First-principles data

amorphous Al2O3 with 7.2 OH per nm², reaction O-H* + Ru(EtCp)2 → O-Ru(EtCp)* + EtCpH (Ru(EtCp)2 = bis(ethylcyclopentadienyl)ruthenium) at a full inhibitor layer of acetic acid (bound by AcOH + OH* → C2H3O2* + H2O; 5.4 per nm²), less one molecule per cell,, 1.11 nm² cell / r²SCAN+rVV10 (remark: not checked against measurements; from a constrained structure, not a true saddle; one patch of a glass that a learned potential made; the reference layer relaxed to a lower form; the slab has a lower form) / transition-state energy relative to the separated reactants: 1.72 eV / transition-state energy relative to the adsorbed state: 2.57 eV / E_TS(inhibited) − E_TS(uninhibited), each at its best site: 0.85 eV
the reaction CH3NC(CH3)(O)NCH3* → Me-amd* + O* on Ru(0001), Me-amd: N,N'-dimethylacetamidinate / RPBE//rev-vdW-DF2 (remark: not checked against measurements) / surface reaction energy ΔE, each adsorbate in its own cell: -1.37 eV
Si(110) with 100% of its topmost atoms present as Si–H (one H each), band of the symmetric Si-C stretch of CH3 bonded to Si (one mode per cell) at the reacting site after the step Si-H* + SiMe3(NMe2) → Si-SiMe3* + HNMe2, 1.3 nm² cell / r²SCAN+rVV10 (remark: the product may have lower forms) / mean bond length ⟨r⟩ of the stretching bonds: 1.875 Å / Cartesian harmonic force constant k coupling the two atoms along their bond: 13.9 eV/Å² / weight of the assigned motion in the band: 78 %
pristine (111) facet of bixbyite-phase Y₂O₃, etch step Cl2(g) → Cl (on 1 O) + Cl (on 3 Y) (Cl2 breaking its Cl-Cl bond), 1.94 nm² cell / r²SCAN+rVV10 (remark: charges from the smooth valence density) / total QTAIM charge of the gas-derived atoms with the reaction products adsorbed: -0.72 e
gaseous Sn(GeH3)Cl3⁺, doublet, cation of: trichloro(germyl)tin / ωB97X-D3(BJ) / zero-point vibrational energy: 0.723 eV / lowest vibrational frequency in the harmonic approximation: 32 cm⁻¹ / highest harmonic frequency: 2273 cm⁻¹
gaseous TiF2, name: titanium difluoride / ωB97X-D3(BJ) / Ti–F distance (center to ligand): 1.807 Å / F–Ti–F interatomic angle: 141 °
a-SiO₂ (4.1 OH/nm²), reaction O-H* + Hf(OtBu)4 → O-Hf(OtBu)3* + tBuOH (Hf(OtBu)4 = tetrakis(tert-butoxo)hafnium) at a full inhibitor layer of trimethoxy(propyl)silane (bound by Si(nPr)(OMe)3 + H* → SiC5H13O2* + CH4O; 2.8 per nm²), less one molecule per cell,, 1.45 nm² cell, gas at 10 Pa / transition-state theory on optB88-vdW//r²SCAN+rVV10 (remark: not checked against measurements; one patch of a glass that a learned potential made; the slab has a lower form; with estimated vibrations) / log k_b (base 10, backward reaction, s⁻¹) at 250 °C: 11.0 / log10 of the reactive uptake coefficient at 250 °C: -15.5
reaction 11 Al(C2H5)3(g) + RuF5(g) → RuAl6(s) + 5 Al(C2H5)2F(g) + 23/2 C2H4(g) + 23/2 C2H6(g) / CCSD(T) with measured sublimation enthalpies and rev-vdW-DF2's formation energy of the solid / ΔH_rxn(298 K): -14.59 eV
N dangling bond (backed by three Al) near the interface of Al₂O₃ on Al₀.₂₅Ga₀.₇₅N(0001), 1.1 Å into the Al0.25Ga0.75N from interface 2, the N face, (000-1), of Al0.25Ga0.75N against Al2O3, total charge +1, reaction: among the atoms of N-H + H on an anion, a step that breaks N-H, Al-O and O-H and forms N-H and O-H / HSE (remark: one path at one site in one model; not checked against measurements) / reaction energy, ΔE: 0.93 eV
gaseous IrCp(N2), name: (cyclopentadienyl)(dinitrogen)iridium / binary-encounter-Bethe (BEB) theory on Hartree-Fock orbitals with an ωB97M-V threshold (remark: not checked against measurements; Hartree-Fock's electronic state may differ from DFT's) / total electron-impact ionization cross section Q_ion(50 eV): 18.5 Å² / total electron-impact ionization cross section Q_ion(70 eV): 19.6 Å² / total electron-impact ionization cross section Q_ion(100 eV): 19.2 Å² / total electron-impact ionization cross section Q_ion(200 eV): 15.4 Å² / total electron-impact ionization cross section Q_ion(500 eV): 9.18 Å² / total electron-impact ionization cross section Q_ion(1000 eV): 5.60 Å²
the gas-phase dissociative ionization e⁻ + Mo(NtBu)2Br2 → Mo(NtBu)2Br + Br⁺ + 2 e⁻ / ωB97M-V//ωB97X-D3(BJ) (remark: not checked against measurements) / thermochemical reaction threshold ΔE(0 K): 15.16 eV
a-Si₃N₄ surface at coverages of 4.3 nm⁻² for NH₂ and 4.3 nm⁻² for NH, O atom (bonded to Ru; accepting 2 H bonds from N) of intact adsorbed RuO4, coverage 0.86 per nm² / HSE06 ΔSCF on r²SCAN+rVV10 geometries (remark: not checked against measurements; one small patch, and a learned potential made the glass; the surface is metastable, as it has a lower form; a bond of the surface opens; less sure, as electrons probably drifted into a level that the hole pulls down) / O 1s binding energy minus that of O bonded to Ru in gaseous RuO₄: -4.61 eV
gas-phase dissociative ionization e⁻ + Hf(MeCp)2Me(OMe) → Hf(MeCp)2Me⁺ + OCH3 + 2 e⁻ / B2GP-PLYP-D3(BJ)//ωB97X-D3(BJ) (remark: not checked against measurements) / thermochemical reaction threshold ΔE(0 K): 10.14 eV
monoclinic (P21/c) ZrO2 with Gd on 6.25% of the cation sites and compensating vacancies on 1.56% of the O sites, clamped to the polar phase's (111) plane at +2% biaxial strain, in its own lowest orientation, one quasi-random Zr30Gd2O63 cell / r²SCAN (remark: not checked against measurements) / one third of the trace of the static dielectric tensor at fixed strain: 21.3 / ε_⊥ at constant strain (long axis ≈55°, twofold axis ≈55° to the film normal, normal within the obtuse monoclinic angle): 21.9 / ε_∞ (mean): 4.92 / smallest principal component of the clamped static dielectric tensor: 18.2 / second-largest principal static permittivity at constant strain: 22.6 / highest principal static relative permittivity at constant strain: 23.2
SiCl2CH3 adsorbed on Ni-terminated δ-Ni2Si(100) (axes b < a < c) / rev-vdW-DF2 / adsorbate net charge from Bader charge analysis: -0.04 e / adsorption-induced work function change at a coverage of one adsorbate per 1.05 nm²: -0.08 eV / highest harmonic vibrational frequency of the adsorbate: 3038 cm⁻¹
an isolated pair of neutral In and Hg atoms, lowest electronic state found, relative to the separate atoms / scalar-relativistic PBE0 (remark: not checked against measurements) / pair potential V(r) at r = 2.6 Å: 0.000 eV / pair potential V(r) at r = 2.8 Å: -0.189 eV
GaP (F-43m), interstitial He at the antiphase boundary on (110), after sliding sideways from the ideal structure, charge 0, relative to its lowest site in the bulk / PBEsol on rescaled r²SCAN geometries (VASP) (remark: not checked against measurements) / segregation energy at a site with 3 gallium and 1 phosphorus neighbours, 0.9 Å from the fault centre: 0.008 eV / site energy at 2.9 Å from the fault center with 4 Ga neighbors: -0.028 eV
polar orthorhombic ZrO₂ (space group 29) with a cation-site Ge fraction of 6.25%, clamped to the polar phase's (001) plane at -3% biaxial strain, in its own lowest orientation, one quasi-random Zr30Ge2O64 cell / HSE06 on r²SCAN+rVV10 geometries (remark: not checked against measurements) / top of the occupied states relative to that of the polar orthorhombic Pca2_1 film, anion-aligned: -0.11 eV / CBM position referenced to the CBM of the polar Pca21 film, using anion alignment: -0.02 eV
the gas-phase reaction TaO(NEtMe)3 → TaO(NEtMe)2 + NEtMe / ωB97M-V//PBE0-D3(BJ) (remark: not checked against measurements) / ΔH_diss(298 K) of the bond: 380.1 kJ mol⁻¹ / ΔG (298 K, 1 bar): 318 kJ mol⁻¹ / ΔG (500 K, 1 bar): 274 kJ mol⁻¹ / ΔG (700 K, 1 bar): 231 kJ mol⁻¹
dissociation of SiClOCH(CH₂N(CH₃)₂)(CH₃)* into dmap* and SiCl* on the Si-terminated NiSi₂(111) surface, dmap: 1-dimethylamino-2-propoxide / RPBE//rev-vdW-DF2 (remark: not checked against measurements) / surface reaction energy ΔE, each adsorbate in its own cell: -0.41 eV
W (110), bare, MoCl5 adsorbed on a full inhibitor layer of butyl(dimethylamino)dimethylsilane (bound by SiMe2(nBu)(NMe2) → SiC8H20N* + ½ H2; 2.0 per nm²), 1.48 nm² cell / transition-state theory on rev-vdW-DF2//r²SCAN+rVV10 (remark: not checked against measurements; its electronic state is in doubt; the inhibitors move aside, over an unknown barrier; with estimated vibrations) / molecular desorption activation energy from the local Arrhenius slope at 400 °C: 5.20 eV / decadic logarithm of the molecular desorption rate constant in s⁻¹ at 250 °C: -31.4 / decadic logarithm of the molecular desorption rate constant in s⁻¹ at 400 °C: -20.2 / decadic logarithm of the molecular desorption rate constant in s⁻¹ at 550 °C: -13.1
Al,Ti-codoped t-ZrO₂ (P42/nmc) with 12.5% Al and 6.25% Ti on the cation sublattice and 3.12% of O sites vacant for charge compensation, stress-free, one quasi-random Zr26Al4Ti2O62 cell / r²SCAN+rVV10 (remark: the tetragonal cell is distorted, and is tetragonal only on average) / CN_eff(Al): 4.4 / average bond length of Al: 1.823 Å / CN_eff(Zr): 6.4 / average bond length of Zr: 2.137 Å / CN_eff(Ti): 4.6 / average bond length of Ti: 1.909 Å
gas-phase reaction cyclo[C(CH(CH3)2)CH2CH2CH(CH3)CH2CH] → cyclo[C(CH(CH3)2)CH2CH2CH(CH3)CHCH] + H / PBE0-D3(BJ) (remark: not checked against measurements) / ΔH_rxn at 298 K: 330.3 kJ mol⁻¹ / ΔrS at 298 K, 1 bar: 120 J/(mol K)
a-InGaO (In:Ga = 3:1), In atom (neighbours O at 2.12, 2.12, 2.13 and 2.18 Å; H at 1.80 Å; nearest metal Ga at 3.12 Å; 1.8 Å from the defect) at interstitial H (charge -1; as H on metal; nearest metals In at 1.8 Å, In at 2.0 Å, Ga at 2.8 Å, In at 3.0 Å and Ga at 3.1 Å) / HSE06 ΔSCF on r²SCAN geometries (remark: not checked against measurements; a learned potential made the glass; usually not the lowest form at this charge; without the cell's charged background, about 0.2 eV higher per unit of positive charge) / core-electron binding energy shift ΔCEBE of In 3d from the In mean in the defect-free film: -0.19 eV